- Re in P63/mmc, free-standing 0.22 nm thick (0001) film, 1 atomic layer, 300 K, current along [11-20]: RPBE on rescaled r2SCAN geometries (remark: not checked against measurements; the relaxation wasn't fully converged) ballistic conductance per unit width at E − E$_F$ = -0.2 eV 9.34 G₀/nm, ballistic conductance per unit width at E − E$_F$ = -0.1 eV 9.29 G₀/nm, ballistic conductance per unit width at E − E$_F$ = +0.1 eV 9.49 G₀/nm, ballistic conductance per unit width at E − E$_F$ = +0.2 eV 9.55 G₀/nm
- glassy La$_2$Si$_2$O$_7$, reaction Si-O + HBr → Si-Br + H-O of one molecule with one Si-O bond, one site chosen for a low-lying TS, bond length 1.68 Å, attacked Si neighbors: 4 O, leaving O neighbors: 2 Si + 1 La, angles to the bond: 115°, 122°: PBE0-D3(BJ) on r2SCAN+rVV10 geometries (remark: a learned potential made the glass) computed zone-centre energy gap of the cell prior to the molecule's arrival 6.59 eV
- fluorinated bixbyite Y$_2$O$_3$(111) with 3.1 F/nm², reaction Y* + 3 F* + 2 CO(g) → Y vacancy + YF3(CO)2(g) at a top Y atom (originally bonded to 3 O and 3 F), 1.94 nm² slab cell: RPBE//r2SCAN+rVV10 (remark: not checked against measurements) energy change of the overall reaction per etched atom 5.39 eV
- lutetium–mercury neutral-atom pair in isolation, spin treatment: unrestricted, state: lowest found: scalar-relativistic r2SCAN net unpaired electron count at an internuclear distance of 1 Å 3, net unpaired electron count at an internuclear distance of 1.1 Å 3, net unpaired electron count at an internuclear distance of 1.2 Å 3, net unpaired electron count at an internuclear distance of 1.3 Å 3, net unpaired electron count at an internuclear distance of 1.4 Å 3, net unpaired electron count at an internuclear distance of 1.5 Å 3
- wurtzite zinc oxide, point defect C$_{O}$, 1×10²⁰ cm⁻³ defects in the +4 charge state, C displaced on relaxation into an interstitial–vacancy-like pair, without phonon–carrier scattering: HSE06 (partly with r2SCAN force constants) + T-matrix and Boltzmann transport (remark: the same calculation in r2SCAN missed its lab check on dopants that give free carriers; the defect's scattering is probably a little low; from a small supercell, whose images affect the defect strongly; rough, as an atom is too loosely held to be harmonic; the force constants are rough) average rate of phonon scattering by defects at 1.5 THz from bond-stiffness changes alone 170 ns⁻¹, average rate of phonon scattering by defects at 2 THz from bond-stiffness changes alone 110 ns⁻¹, average rate of phonon scattering by defects at 3 THz from bond-stiffness changes alone 180 ns⁻¹, average rate of phonon scattering by defects at 4 THz from bond-stiffness changes alone 170 ns⁻¹
- diamond cubic Si in Fd-3m, Pt on Si's site next to Zn on Si's site, charge 0, atom: Zn with 3 Si at 2.35 Å and 1 Pt at 2.48 Å, part of the defect: HSE06 ΔSCF on r2SCAN geometries (remark: such values missed their lab check, which had only other elements; one k-point can split like atoms by about 0.3 eV) Zn 2p BE shift referenced to the zinc-on-silicon defect with charge -2 1.33 eV
- tetragonal MoSi$_2$ (molybdenum disilicide) in I4/mmm, Re impurity, Δμ$_i$ ≤ 0 and vacancy E$_f$ ≥ 0 as the only bounds on the rich limits, no limits from other compounds: r2SCAN meta-GGA (remark: not checked against measurements; may not be converged with the cell's size; this route is in doubt) activation energy for interstitial diffusion at equilibrium under Mo-rich conditions, referenced to the most stable site 8.73 eV, activation energy for interstitial diffusion at equilibrium under Si-rich conditions, referenced to the most stable site 10.14 eV
- attack of the F⁻ ion on Si(SiH$_3$)$_3$–Br (a cluster mimicking halogen-etched silicon) with Si–Br bond cleavage under aqueous conditions, no extra explicit H2O, [etchant] = 1 M, direct route, no adduct: LC-ωPBE-D3(BJ)/SMD//B3LYP-D4 (remark: this method missed its lab check; no saddle was found, so a constrained structure stands in for it; with so few waters the separated reactants lie too high, so the etchant seems too reactive) free-energy barrier from the separated reactants for Si–F bond formation and Si–Br bond cleavage at 25 °C 24.1 kJ mol⁻¹
- amorphous indium zinc oxide with an atomic In:Zn ratio of 1:1, In atom (bonded to 6 O at 2.12 to 2.36 Å), defect-free quenched configuration #6: LAK on r2SCAN geometries (remark: such values missed their lab check, which had only other elements; a learned potential made the glass) ¹¹⁵In C_Q 181 MHz
- orthorhombic (Pca2_1) Hf$_{0.5}$Zr$_{0.5}$O$_2$(001) ferroelectric capacitor with Mo(110) electrodes at zero bias, abrupt single-domain model, ordered alloy of 8 cation layers, bcc Mo coherently strained to the film, cubic fluorite as the polarization reference, full La substitution of the terminal cations and 1/2 O vacancies per terminal cation at the top interface, polarized upward: RPBE on r2SCAN+rVV10 geometries (remark: not checked against measurements) normal component of the electric field within the film (negative if directed against the polarisation) -0.1 MV/cm
- Langmuir–Hinshelwood step H* + Ti(CH$_3$)Cl$_3$* → Ti(CH$_3$)Cl$_2$* + HCl* over silicon-terminated C49-TiSi$_2$(021) (a < c < b cell): harmonic transition-state theory on optB88-vdW//rev-vdW-DF2 (remark: the same calculation in rev-vdW-DF2 missed its lab check on barriers; the surface itself rearranges; only an estimate, as no saddle converged) log10 of the reverse rate constant in s⁻¹ at 300 °C, per site at unit coverages 8.4
- the reactant complex of the gas-phase oxidative addition Cu(hfac) + HCl → CuH(hfac)Cl, singlet; hfac: hexafluoroacetylacetonate: r2SCAN-D4//ωB97X-D3(BJ) (remark: not checked against measurements) enthalpy relative to the separated reactants at 298 K -75.2 kJ mol⁻¹
- CH$_4$ on copper (100) covered by half a monolayer of Cl in fourfold hollow sites (c(2×2) overlayer), non-dissociative adsorption, θ = 0.99 nm⁻²: vdW-DF2 (remark: not checked against measurements) adsorbate binding energy E$_b$ (more negative = stronger binding) -0.14 eV
- cubic ordered In$_{0.25}$Al$_{0.75}$As in P$\bar{4}$3m, point defect Se$_{As}$, chemically ordered alloy: r2SCAN with HSE06 band edges (remark: this method missed its lab check) max. stable charge state q 1 e, q$_{min}$ (lowest stable charge state) 0.00 e
- c-boron nitride, H$_{i}$-C$_{B}$ complex, charge +1, spin 1/2, about C3v symmetry, nucleus: N with 1 C at 1.44 Å and 3 B at 1.57 to 1.62 Å, 1.44 Å from the atom with the most spin, mean of 3 alike: r2SCAN on HSE06 geometries (remark: in a test radical the isotropic part was over 25% off the all-electron value) isotropic part of the nitrogen-14 hyperfine tensor -1.35 MHz, axial part b of the ¹⁴N hyperfine interaction (A∥ = a$_{iso}$ + 2b) 2.44 MHz
- O at the coincidence interface of Mo(110) with two sheets of graphene, a single solute atom per 1.12 nm², 16:22 in-plane cell ratio, misoriented by 6.2°, graphene strained -0.1%/-2.6%: RPBE+D4 (remark: the same calculation in r2SCAN missed its lab check; an idealized interface, with no sites tried inside the graphene; its dispersion energy is unsure; its electronic state is unsure) per-solute change in Griffith work of fracture with the solute retained on the graphene surface (Rice-Wang theory, negative if embrittling) 4.23 eV
- pristine Ir(111) slab, band of the symmetric Ta-Cl stretch of Cl bonded to Ir and Ta (one mode per cell) at the reacting site after the step TaCl5 → TaCl4* + Cl*, 1.0 nm² per periodic cell: r2SCAN+rVV10 (remark: not checked against measurements; the product may have lower forms) surface-normal component of the infrared intensity per cell 0.9 km/mol
- hexagonal Ta$_5$N$_6$ in P6$_3$/mcm, point defect Si$_{Ta}$, most stable of the symmetry-inequivalent sites: r2SCAN meta-GGA (remark: not checked against measurements; the ideal crystal is unstable in this method) solution energy of Si relative to bulk Si and bulk Ta 1.98 eV
- V_Al with added H near the a-Al$_2$O$_3$/a-InGaZnO$_4$ interface, 1.8 Å from interface 1 on the amorphous Al$_2$O$_3$ side: TASK (remark: one site in one model; one charge is only metastable; the glass itself may hold the carrier; the same calculation in HSE06 missed its lab check) -1/-2 trap level above the valence band edge of amorphous InGaZnO$_4$ 0.11 eV
- hexagonal MoP (molybdenum phosphide) in P$\bar{6}$m2, Mg impurity, Δμ$_i$ ≤ 0 and vacancy E$_f$ ≥ 0 as the only bounds on the rich limits, no limits from other compounds: optB86b-vdW on r2SCAN geometries (remark: the same calculation in r2SCAN missed its lab check; this route is in doubt) Mo-rich equilibrium activation enthalpy of diffusion via V_Mo, with its most stable site as the zero of energy 5.96 eV, P-rich equilibrium activation enthalpy of diffusion via V_Mo, with its most stable site as the zero of energy 4.59 eV
- gas-phase dissociative ionization e⁻ + Ru(vtms)(CO)3 → Ru(CO)3 + SiMe3(vinyl)⁺ + 2 e⁻, vtms: vinyltrimethylsilane: r2SCAN-D4//ωB97X-D3(BJ) (remark: not checked against measurements) minimum energy thermochemically required for the reaction at 0 K 10.54 eV
- hexagonal Ti$_2$AlN in P6$_3$/mmc, point defect Ir$_{Ti}$: RPBE on r2SCAN geometries (remark: not checked against measurements) solution energy of Ir relative to bulk Ir and bulk Ti 2.34 eV
- InGaZnO4 in P2/m, Sn on Ga's site next to a vacancy of Ga, with its cations ordered, net spin 1 μB at charge +1 and 2 μB at charge 0, in a metastable form at charge +1: r2SCAN meta-GGA (remark: may be a broken-symmetry spin state; one charge is never the lowest (negative U); the spin is unsure; one charge would lose its carrier to a band; from an extrapolated curve; such values missed their lab check) E(q = +1, R$_{eq}$ of q = 0) − E(q = +1, R$_{eq}$ of q = +1) 0.38 eV, S (q = +1, from the q = 0 geometry) 10
- bare siloxane-terminated α-quartz SiO$_2$(0001), reaction GaMe3 → GaMe2* + Me* (dissociative adsorption), A$_{cell}$ = 1.44 nm²: r2SCAN+rVV10 ΔE$_{ZPE}$ for the forward barrier from the adsorbed state 0.05 eV, ZPE contribution to the barrier height measured from the separated reactants 0.11 eV, ZPE(adsorbed pre-reaction complex) − ZPE(separated reactants) 0.06 eV